formula  space group  system  method  remark  result
Zn8SeTe7  #156  neutral zinc vacancy (site 3 of 8), 48 atoms/cell  DFT-r2SCAN  -  average nearest-neighbor outward relaxation at the defect site -0.102 Å; largest atomic shift in the host crystal 0.124 Å
Ga12Te3Se3S4  P2/m  -  DFT-PBEsol  -  density of states within about 0.4 eV of the Fermi energy 0.331 states/eV per atom; E_mix (ref. Ga6Se3S2 and Ga6Te3S2, both R-3m) 8.426 meV/atom
SnAg2BeTe4 (100)  #121  15.1 Å thick film  DFT-HSE06  -  electron affinity (EA) 4.36 eV
Pt4Ni  I4/m  -  PET-OMat-S (machine-learned potential)  -  atomic volume 14.7 Å³/atom
InZr6C (11-20)  #148  4.3 Å thick film  DFT-r2SCAN  -  density of states within about 0.2 eV of the Fermi energy 0.924 states/eV per atom
Fe4CoAl  P4/mmm  (110) surface, 7.9 Å film  DFT-r2SCAN  -  mean distance to the closest neighbouring atom 2.414 Å; slab thickness between the outermost nuclei 6.990 Å; minimum interatomic distance 2.363 Å
Ta3TiVC5  R3m  Zr substituting for Ta (site 3 of 3), 1 in 12  DFT-r2SCAN  -  unit-cell parameter a 3.118 Å; unit cell dimension c 37.80 Å; ⟨d⟩ from the doped site to its 6 NNs 2.270 Å; volume change per atom 0.860 %
CuNb2Ti (110)  #99  6.9 Å thick film  DFT-r2SCAN  -  mean distance to the closest neighbouring atom 2.663 Å; slab thickness between the outermost nuclei 4.592 Å; minimum interatomic distance 2.622 Å
CuGdGe (11-20)  #194  6.3 Å thick film  DFT-HSE06  -  net magnetic moment μ 2.50 Bohr magnetons per atom
ULi3O4 (100)  #139  4.4 Å thick film  DFT-PBEsol  -  electron affinity (EA) 2.03 eV
CoPdO2 delafossite (11-20)  -  7.0 Å thick film  DFT (LDA)  -  net magnetic moment μ 0.17 Bohr magnetons per atom
NdRbS2 (11-20)  #166  4.1 Å thick film  DFT-HSE06  -  largest on-site spin moment 2.845 μB
CuPt2Co2 (010)  #44  3.6 Å thick film  HISS  -  computed band-gap energy 0.00 eV
SrCoNi2  R-3m  -  DFT-r2SCAN  -  computed band-gap energy 0.00 eV
SrInP  P4/nmm  -  DFT-PBEsol  -  atomic volume 27.9 Å³/atom
Ni3PtCo2 (010)  #38  5.1 Å thick film  DFT-r2SCAN  -  WF 4.63 eV
Ti4GeSi (101)  #124  7.7 Å thick film  DFT-r2SCAN  -  mean distance to the closest neighbouring atom 2.586 Å; slab thickness between the outermost nuclei 6.338 Å; minimum interatomic distance 2.501 Å
Mo2TlO2Cl7  #59  neutral chlorine vacancy (site 1 of 3), 24 atoms/cell  rev-vdW-DF2  -  M_tot per cell 3.001 μB; largest on-site spin moment 0.684 μB
NdTeCl  #129  -  DFT-r2SCAN  -  atomic volume 27.4 Å³/atom
Cu2RhFe (100)  #119  7.3 Å thick film  DFT-PBEsol  -  net magnetic moment μ 0.94 Bohr magnetons per atom
Ni5Ti5Ge6  #6  neutral titanium on the nickel site (site 4 of 4), 32-atom host supercell, chemical potentials taken from the elemental phases  BEEF-vdW  doubtful: it includes the strain energy of another functional's geometry  E_form -0.33 eV
Bi2RuSc6  #189  neutral hydrogen interstitial defect, 27-atom host supercell, chemical potentials taken from the elemental phases  DFT-HSE06  doubtful: it includes the strain energy of another functional's geometry  E_form -0.97 eV
NiAs-type MgTe  P63/mmc  (11-20) surface, 8.4 Å film  DFT-r2SCAN  -  surface energy σ 0.24 J/m²
AlInP2 (110)  #122  4.0 Å thick film  N12  -  surface energy σ 0.61 J/m²
Sc8C3Se4O  #166  neutral scandium vacancy (next to 3 C), 32-atom host supercell, chemical potentials taken from the elemental phases  optB88-vdW  doubtful: it includes the strain energy of another functional's geometry  E_form 4.85 eV
Cu3PSe4  #31  palladium atom occupying a copper lattice site (site 1 of 2), 1 out of 12  DFT-PBEsol  -  computed HOMO-LUMO gap 0.000 eV
Ta3Cr8Ga  P3m1  Mo substituting for Cr (site 2 of 4), 1 in 24  MACE-MPA-0 (machine-learned potential)  -  substitution energy 0.37 eV
FePt6Ni5  Cmmm  neutral Pt vacancy (next to 2 Fe, 6 Ni and 4 Pt), 36-atom cell  r2SCAN+rVV10  -  density of states within about 0.4 eV of the Fermi energy 0.818 states/eV per atom; spin polarization ratio near the Fermi energy -53.21 %; M_tot per cell 30.09 μB; largest on-site spin moment 3.469 μB
MnSbS2Br  #12  chromium atom occupying a manganese lattice site (next to 4 Br and 2 S), 25% Cr-doped  DFT-r2SCAN  -  unit-cell parameter a 12.72 Å; cell length b 3.819 Å; unit cell dimension c 9.780 Å; ⟨d⟩ from the doped site to its 6 NNs 2.619 Å; volume change per atom 0.847 %
Pt2Ti (010)  #71  9.4 Å thick film  DFT-HSE06  doubtful: it includes the strain energy of another functional's geometry  surface energy σ 2.74 J/m²
GaCr2C MAX phase  -  germanium atom occupying a carbon lattice site, 1 out of 8  DFT-r2SCAN  doubtful: the cells may be in different spin or electronic states, so their differences needn't come from the stated change  ⟨d⟩ from the doped site to its 6 NNs 2.277 Å; volume change per atom 11.35 %
Rh3Ti  #221  gallium atom occupying a titanium lattice site, 1 out of 8  DFT-HSE06  -  density of states within about 0.4 eV of the Fermi energy 0.571 states/eV per atom